Computed values

crystal; symmetry; system; functional; remark; quadrupole coupling eQVzz/h of ²⁷Al [MHz]; net spin on the atom (in its Voronoi cell) [electrons]
wurtzite aluminum nitride; -; O_N–Si_Al pair, charge -1, spin 1/2, about Cs symmetry, nucleus: Al with 4 N at 1.86 to 1.89 Å, 3.04 Å from the atom with the most spin, mean of 2 alike; DD-PBE0 on HSE06 geometries; -; 2.19; 0.005
alpha-Al2O3; R-3c; C on Al's site next to Zn on Al's site, charge +3, spin 3/2, about C3 symmetry, nucleus: Al with 6 O at 1.84 to 2.00 Å, 1.86 Å from the atom with the most spin, mean of 3 alike; PBEsol on HSE06 geometries; "a state with opposed spins is lower; the ground state is unsure"; 2.53; -0.004